DFT results

1. gaseous MnCl(CO)5, name: pentacarbonylchloromanganese: B2GP-PLYP-D3(BJ)//ωB97X-D3(BJ) (remark: not checked against measurements; the double hybrid and the other functionals disagree; spin-contaminated) vertical first electron affinity -0.51 eV
2. gaseous PhCHO, name: benzaldehyde: CCSD(T)//ωB97X-D3(BJ) (remark: not checked against measurements) vertical first electron affinity -0.02 eV, vertical detachment energy of the anion 0.44 eV
3. gaseous Ni(acac)2, name: bis(acetylacetonato)nickel: ωB97M-V//ωB97X-D3(BJ) (remark: not checked against measurements; the double hybrid and the other functionals disagree; a ground state's spin is unsure; spin-contaminated) vertical first electron affinity 0.35 eV, EA (adiabatic) 0.95 eV
4. gaseous MnH2, name: manganese dihydride: B2GP-PLYP-D3(BJ)//ωB97X-D3(BJ) (remark: not checked against measurements; spin-contaminated) vertical first electron affinity 0.04 eV, EA (adiabatic) 0.05 eV, vertical detachment energy of the anion 0.04 eV
5. gaseous CrI, name: chromium monoiodide: r²SCAN-D4//ωB97X-D3(BJ) (remark: not checked against measurements; probably a little low, as the bonds to iodine come out too short) vertical first electron affinity 1.32 eV
6. gaseous Mo(EtCp)(CO)2(NO), name: dicarbonyl(ethylcyclopentadienyl)(nitrosyl)molybdenum: PBE0-D3(BJ)//ωB97X-D3(BJ) (remark: not checked against measurements) vertical first electron affinity 0.28 eV, EA (adiabatic) 0.89 eV, vertical detachment energy of the anion 1.63 eV
7. gaseous IrI(CO), name: carbonyliodoiridium: B2GP-PLYP-D3(BJ)//ωB97X-D3(BJ) (remark: not checked against measurements; a ground state's spin is unsure; probably a little low, as the bonds to iodine come out too short) vertical first electron affinity 3.31 eV
8. gaseous MoCl2Br3, name: tribromodichloromolybdenum: ωB97M-V//ωB97X-D3(BJ) (remark: not checked against measurements) vertical first electron affinity 3.78 eV, EA (adiabatic) 4.46 eV, vertical detachment energy of the anion 4.55 eV
9. gaseous PdBr, name: palladium monobromide: r²SCAN-D4//ωB97X-D3(BJ) (remark: not checked against measurements) vertical first electron affinity 2.11 eV, EA (adiabatic) 2.11 eV, vertical detachment energy of the anion 2.14 eV
10. gaseous RuI(CO)2, name: dicarbonyliodoruthenium: ωB97M-V//ωB97X-D3(BJ) (remark: not checked against measurements; probably a little low, as the bonds to iodine come out too short) vertical first electron affinity 2.42 eV, vertical detachment energy of the anion 2.84 eV
11. gaseous SiHI, name: iodosilylene: CCSD(T)//ωB97X-D3(BJ) (remark: not checked against measurements) vertical first electron affinity 1.27 eV, EA (adiabatic) 1.48 eV, vertical detachment energy of the anion 1.54 eV
12. gaseous CrS3, name: chromium trisulfide: B2GP-PLYP-D3(BJ)//ωB97X-D3(BJ) (remark: not checked against measurements; not a one-electron transition, so may not be a spectrum's first strong band) vertical first electron affinity 3.32 eV, vertical detachment energy of the anion 3.54 eV